the gas-phase dissociative ionization e⁻ + AlMe2(NC4H8) → AlMe(NC4H8) + CH3⁺ + 2 e⁻ (ligand: pyrrolidino) was studied in PBE0-D3(BJ)//ωB97X-D3(BJ) (remark: not checked against measurements), where its thermochemical threshold energy at 0 K equals 13.41 eV.
Within HSE06 on r2SCAN geometries, the recoil ejection of GeCl from the surface of Ge(100)-(2×1), with one Cl on each dimer atom (kick 25° from the outward normal at a random open azimuth to the group GeCl as a whole, which has 3 Ge-Ge bonds to the surface and whose Ge lies 2.03 Å below the highest atom, 1.28 nm² cell at 0 K) (remark: the same calculation in r2SCAN missed its lab check on differences between elements' cohesive energies) is found to have a frozen-atom removal energy (to take neutral GeCl far away with every atom frozen) of 4.87 eV.
Within PBEsol, the band of the Hf-O stretch of O bonded to Hf and Mo (mixed with the antisymmetric Hf-O stretch of OH bonded to two Hf; one mode per cell) at the reacting site after the step O-H* + MoO2Cl2 → O-MoO2Cl* + HCl on hydroxylated monoclinic HfO2(001), with 7.6 bridging OH per nm² (1.1 nm² cell) (remark: the product may have lower forms) is found to have a mean length of the stretching bonds of 2.266 Å.
Within r2SCAN-D4//ωB97X-D3(BJ), the process TaF₄(NiPr₂)(g) + e⁻ → TaF₄(g) + NiPr₂⁺(g, rearranged) + 2e⁻ (remark: not checked against measurements) is found to have a thermochemical threshold energy at 0 K of 8.39 eV.
SF₆ on fluorinated anatase TiO₂(101) (5.2 terminal and 5.2 bridging F per nm²) (coverage 0.86 per nm², intact) was studied in ωB97M-V//r2SCAN+rVV10 (remark: not checked against measurements), where its adsorption energy (negative if bound) equals -0.24 eV.
A C atom (in C6H18N3Ti; bonded to 2 H, N and C; one of 2 alike) of the adsorbed product of the step N-Ti(NEtMe)3* + NH3 → N-Ti(NH2)(NEtMe)2* + HNEtMe (earlier: Ti(NEtMe)4 binds at N-H and loses NEtMe as HNEtMe) on TiN(111) with a full NH adlayer extending the nitrogen sublattice (coverage 1.08 per nm²) was studied in r2SCAN ΔSCF on r2SCAN+rVV10 geometries (remark: its lab check passed, but had no case like this; an idealized termination; the product may have lower forms; the hole is probably overscreened in this small cell), where its core-level C 1s binding energy (from the Fermi level, calibrated to one measured line) equals 286.20 eV.
a bilayer of MoSiGeN4 (N-Ge-N-Mo-N-Si-N from the bottom) on MoSi2N4 in AbBcBbA CaAbAaC stacking (sites lettered from the bottom, anions in capitals, strained to a common lattice) was studied in optB86b-vdW (remark: not checked against measurements), where its energy relative to AbBcBbA BcCaCcB stacking equals 4.73 meV per unit cell, its interlayer spacing between the facing atomic planes equals 2.948 Å, its electrostatic potential step (vacuum above minus below) equals 476.7 mV, its interlayer shear mode of rigid layers equals 16.2 cm-1 and its interlayer breathing mode of rigid layers equals 31.2 cm-1.
Within r2SCAN with HSE06 band edges, the W_Hf defect in hafnon (HfSiO₄) (in the growth that favours it most, with chemical potentials relative to the elements of -0.04 eV for W and -5.38 eV for Hf) (remark: not checked against measurements) is found to have a formation energy with Fermi level at valence band top (charge +2) of -4.59 eV, a formation energy with Fermi level at valence band top (charge +1) of -1.93 eV, a formation energy with Fermi level at valence band top (charge 0) of 2.04 eV, a formation energy with Fermi level at valence band top (charge -1) of 7.37 eV, a formation energy with Fermi level at valence band top (charge -2) of 13.98 eV and a formation energy with Fermi level at valence band top (charge -3) of 20.74 eV.
the decomposition of surface-bound SiH₃Cl to surface-bound SiH₃ and Cl on Si-terminated CoSi₂(111) bearing an Cl precoverage of 9.9 per nm² (1.12 nm² cell) was studied in rev-vdW-DF2 (remark: this method missed its lab check on clean surfaces' barriers; the layer has a lower arrangement that the search missed; the saddle has no imaginary mode on a rigid slab; the layer rearranges into a higher form than its reference, and a lower one may exist; may include a further rebuilding of the surface; DFT didn't follow the whole path), where its energy of the transition state relative to the gas-phase reactant equals 3.31 eV.
Within HSE06 on r2SCAN geometries, a Ga atom (bonded to 4 O and 1 H; to 5 O without the defect; 1.77 Å from the defect) at an O vacancy holding two H (charge 0; as two H on metals; the missing O was bonded to 2 Ga and 2 Zn; nearest metals Zn at 1.7 Å, Ga at 2.0 Å, Ga at 2.2 Å, Zn at 2.4 Å and Zn at 3.5 Å) in amorphous Ga-Zn oxide (Ga:Zn = 2:1) (remark: such values missed their lab check; a learned potential made the glass) is found to have a quadrupole coupling C_Q of ⁷¹Ga of 23.1 MHz.
interstitial H in amorphous Ga-Sn-Zn oxide (Ga:Sn:Zn = 1:2:4) (charge -1, as a hydroxyl whose O is bonded to Zn at 2.08 Å, Zn at 2.12 Å, Sn at 2.16 Å, with the next O 1.62 Å from H) was studied in r2SCAN (remark: a learned potential made the glass; this method's wavenumbers just missed their lab check), where its harmonic O-H stretch wavenumber equals 3027 cm-1, its O-H bond length equals 0.999 Å and its Bader charge of H equals 0.62 e.
Within optB86b-vdW on r2SCAN geometries, Be diffusing interstitially in Ta₄N₃ [#139] (vacancy-ordered rock-salt structure) (remark: not checked against measurements; a lower path may be missing) is found to have a migration barrier (within the (001) plane) of 4.31 eV, a upper bound on the migration barrier (in all three dimensions) of 4.70 eV and a solution energy at the highest saddle (against bulk Be) of 5.58 eV.
Within r2SCAN-D4//ωB97X-D3(BJ), the gas-phase conversion of SiHI₂CH₃ to SiHI₃ via protonolysis by HI with release of CH₄ is found to have a reaction enthalpy at 298 K of -66.2 kJ/mol.
The reaction Zn-O + H2 → Zn-H + H-O of one molecule with one Zn-O bond in amorphous Zn2SiO4 (at one 3.36 Å bond picked for a low transition state, with the attacked Zn bonded to 3 O, and the leaving O to 1 Si and 2 Zn at angles of 65°, 113° and 139° to the bond) was studied in PBE0-D3(BJ) on r2SCAN+rVV10 geometries (remark: barely checked against measurements; a learned potential made the glass; other bonds change too; probably about 0.2 eV too low, to judge by coupled cluster on molecules; the search is unsure in glasses with a metal; reducing the cations instead may be far more favourable; the attacked bond doesn't fully break; a higher saddle may lie on the way), where its activation barrier (from the molecule's lowest state beside the bond) equals 0.29 eV.
Within r2SCAN+rVV10//rev-vdW-DF2, the splitting of an acac ligand from adsorbed Ru(acac)3, giving adsorbed Ru(acac)2 and co-adsorbed acac, on the ruthenium (0001) surface precovered with 5.7 NH per square nanometre (1.59 nm² cell, acac: acetylacetonate) (remark: the same calculation in rev-vdW-DF2 missed its lab check on clean surfaces' barriers; the barrier may be far too high, as the path may not begin at the reactant's lowest pose; any barrier to entering the layer is left out; DFT didn't follow the whole path) is found to have an energy of the transition state relative to the gas-phase reactant of -1.81 eV.
Within r2SCAN molecular dynamics, a PKA on the B sublattice of BN (hexagonal BN structure, bonded to 3 N, 192-atom cell at 0 K, at r2SCAN+rVV10's lattice, kicked along [1 -0.49 -0.51 -0.02], 31° from pointing at a bonded neighbour, on a line that passes 0.1 Å from the B atom 2.5 Å ahead, one trajectory after a recoil of 67.5 eV) is found to have a kinetic energy of the struck atom (at 22.55 fs) of 1.00 eV, a kinetic energy of the struck atom (at 33.96 fs) of 0.35 eV, a kinetic energy of the struck atom (at 50.72 fs) of 1.31 eV, a kinetic energy of the struck atom (at 76.82 fs) of 0.93 eV, a kinetic energy of the struck atom (at 115.81 fs) of 0.72 eV and a kinetic energy of the struck atom (at 171.32 fs) of 0.27 eV.
the gas-phase dissociation PdCl2(cod)⁺ → PdCl(cod) + Cl⁺ (cod: 1,5-cyclooctadiene) was studied in ωB97M-V//ωB97X-D3(BJ) (remark: not checked against measurements), where its dissociation energy at 0 K equals 7.21 eV.
Vacancy-assisted Y migration in IrAl [#221] (on Ir's site, paired with a vacancy of Ir) was studied in RPBE on r2SCAN geometries (remark: not checked against measurements; an upper bound; activation energies built on it missed their lab check), where its migration barrier (in all three dimensions) equals 3.74 eV and its top of the highest hop in which the guest moves (above the lowest guest-vacancy pair) equals 1.36 eV.
a shorted capacitor of polar (Pca21) Hf0.5Zr0.5O2 (111) between Ir(111) electrodes (6 cation planes thick, ordered alloy, fcc Ir strained to fit the film, abrupt single-domain model, polarization counted from cubic fluorite, polarized from bottom to top, with one O vacancy just above cation plane 4 from the bottom (by its place in the cubic fluorite), on a site that is threefold in the bulk, one per 45 Å², neutral cell, planes counted from the interface that the polarization points away from) was studied in r2SCAN+rVV10 (remark: not checked against measurements; the defect may be spread over several sites), where its mean cation Bader charge in cation plane 1 equals 2.56 e, its mean cation Bader charge in cation plane 2 equals 2.67 e, its mean cation Bader charge in cation plane 3 equals 2.68 e, its mean cation Bader charge in cation plane 4 equals 2.67 e, its mean cation Bader charge in cation plane 5 equals 2.67 e and its mean cation Bader charge in cation plane 6 equals 2.54 e.
Within r2SCAN with half a core hole, a hydroxyl's O at interstitial H (charge +1) in a-In–Ga–Zn–O with cation ratio In:Ga:Zn = 1:4:1 (remark: such values missed their lab check; a learned potential made the glass; some sites include a lasting rearrangement of the glass) is found to have a scatter (1σ) of the centroid of the O K-edge absorption (over 32 sites) of 0.30 eV, a centroid of the O K-edge absorption (over 528 to 548 eV, with 1 eV broadening, calibrated to ZnO's measured peak, mean over the 7 sites where it's bonded to 2 Ga) of 540.37 eV, a centroid of the O K-edge absorption (over 528 to 548 eV, with 1 eV broadening, calibrated to ZnO's measured peak, mean over the 6 sites where it's bonded to 1 Ga and 1 Zn) of 540.38 eV, a centroid of the O K-edge absorption (over 528 to 548 eV, with 1 eV broadening, calibrated to ZnO's measured peak, mean over the 6 sites where it's bonded to 1 In and 1 Ga) of 540.19 eV, a centroid of the O K-edge absorption (over 528 to 548 eV, with 1 eV broadening, calibrated to ZnO's measured peak, mean over the 3 sites where it's bonded to 1 In and 2 Ga) of 540.39 eV and a centroid of the O K-edge absorption (over 528 to 548 eV, with 1 eV broadening, calibrated to ZnO's measured peak, mean over the 4 sites where it's bonded to 1 In, 1 Ga and 1 Zn) of 540.27 eV.
Within r2SCAN, a Si vacancy near the interface of HfO2/SiO2 on Si(110) (6.5 Å into the Si from interface 1, the upper (110) face of Si against SiO2, at a site bonded to 4 Si) (remark: one site in one model; a nearby site is lower; a lower state of another sort isn't counted; the same calculation in HSE06 missed its lab check) is found to have a transition level above valence band of Si (-1/-2) of 0.70 eV.
Within PBEsol on rescaled r2SCAN geometries, the Fᵢ defect in Re [#194] (most stable site, F next to 4 Re, F taken from HF with release of H2) (remark: not checked against measurements) is found to have a solution energy (without zero-point energy) of 5.02 eV and a solution energy (with zero-point energy from r2SCAN) of 5.01 eV.
Interstitial nitrogen atom at the 71° 1/2⟨111⟩ dislocation (mixed character) in Ta [#229] (Burgers vector 1/2⟨111⟩, line along ⟨111⟩, glide plane (110), one defect per 8.5 Å of line) was studied in r2SCAN on PBEsol geometries (remark: this method missed its lab check), where its binding energy to the dislocation (positive if they attract) equals 0.28 eV.
A gain peak (mostly the umbrella of CH3 bonded to Ga) in the infrared difference spectrum (after less before, reacting groups only, field normal to the surface, 20 cm-1 line width) of the step O-SiMe3* + GaMe3 → O-GaMe2* + SiMe4 (earlier: SiMe3(NMe2) binds at O-H and loses NMe2 as HNMe2) on α-cristobalite SiO₂(101) surface with 4.9 single silanol groups per nm² (1.6 nm² cell) was studied in r2SCAN+rVV10 (remark: such values missed their lab check in r2SCAN+rVV10; the product may have lower forms), where its harmonic wavenumber equals 1229 cm-1.
Within LAK on r2SCAN geometries, a Ga atom (bonded to 4 O; 3.97 Å from the defect) at an O vacancy holding one H (charge -1; as H on metal; the missing O was bonded to 2 Ga and 1 Zn; nearest metals Ga at 1.9 Å, Zn at 2.1 Å, Ga at 2.6 Å, Zn at 3.0 Å and Zn at 3.1 Å) in amorphous GaZnO_x (Ga/Zn = 1/1) (remark: such values missed their lab check; a learned potential made the glass; metals trap two of the electrons) is found to have a quadrupole coupling C_Q of ⁷¹Ga of 6.8 MHz.
Within ωB97X-D3(BJ), the product complex of the gas-phase ligand exchange Sc(N(CH3)2)3 + AlCl3 → Sc(N(CH3)2)2Cl + Al(N(CH3)2)Cl2 (singlet) is found to have a Al-N distance (bond that the reaction forms) of 1.91 Å and a Al-N Mayer bond order (bond that the reaction forms) of 0.71.
Within PBEsol on HSE06 geometries, the Agᵢ defect in corundum (Al₂O₃) (charge +2, spin 1/2, about Ci symmetry, nucleus: O with 4 Al at 1.92 to 2.10 Å and 1 Ag at 2.07 Å, 2.07 Å from the atom with the most spin, mean of 4 alike) is found to have an isotropic ¹⁷O hyperfine coupling a of -31.4 MHz, an axial ¹⁷O hyperfine coupling b (A∥ = a + 2b) of -23.1 MHz and a net spin on the atom (in its Voronoi cell) of 0.135 electrons.
Within r2SCAN, Rh migration by the vacancy mechanism in TiSi2 [Cmcm] (on Ti's site, paired with a vacancy of Ti, axes a < c < b, rich limits set by the pure elements or spontaneous vacancies, ignoring other compounds) (remark: this method missed its lab check; diffusion in real samples may be far faster) is found to have an activation energy of diffusion with equilibrium vacancies (Ti-rich) of 6.76 eV and an activation energy of diffusion with equilibrium vacancies (Si-rich) of 5.35 eV.
Within PBEsol on HSE06 geometries, N on O's site next to Ti on Zr's site in monoclinic ZrO2 [P21/c] (charge +2, spin 1/2, on the O site with 3 Zr at a mean 2.09 Å, about C1 symmetry, nucleus: Zr with 7 O at 2.07 to 2.28 Å, 3.12 Å from the atom with the most spin) is found to have a net spin on the atom (in its Voronoi cell) of 0.009 electrons.
The reaction GeH3CH3(g) → GeH2CH3* + H* (dissociative adsorption) at facing atoms of two dimer rows (bare Si and bare Si) on clean Si(001)-(2×1) (2.36 nm² cell) was studied in r2SCAN+rVV10 (remark: a state with two lone dangling bonds may have a lower, spin-polarized form), where its zero-point correction to the reaction energy (from the separated reactants to the product) equals 0.04 eV.
Within detailed balance with unit sticking on rev-vdW-DF2, CH2CF2 adsorbed on the Rh(100) surface (remark: this method missed its lab check on binding energies) is found to have a log10 of the desorption rate constant in s⁻¹ (200 °C) of 2.3, a log10 of the desorption rate constant in s⁻¹ (300 °C) of 4.8 and a log10 of the desorption rate constant in s⁻¹ (400 °C) of 6.5.
Within HISS, N_O accompanied by added F near the interface of an a-SiO₂ layer on a-InGaZnO₄ (model #2) (3.5 Å into the amorphous InGaZnO4 from interface 1) (remark: one site in one model; the defect moves or rebonds away from this site; an unsure charge correction; includes a wider rearrangement of the stack; not checked against measurements) is found to have a binding energy (positive if bound) relative to a free F atom (charge +6 before and after) of 4.39 eV and a binding energy (positive if bound) relative to a free F atom (Fermi level at the VBM of amorphous InGaZnO4) of 2.17 eV.